When one impact of a neutral 35 eV Ar atom on rearranged form of amorphous Si3N4 with NH2 and NH (incident along the normal, on a line that passes 1.12 Å from N 4.2 Å below the top and 0.41 Å from Si 5.2 Å below the top, slab at 0 K, depths below the host's highest atom, negative above it) is calculated with r2SCAN molecular dynamics (remark: one trajectory, not a mean; a learned potential made the glass), the distance from the impinging particle to its closest neighbor after 256.9 fs of simulation time is 3.09 Å.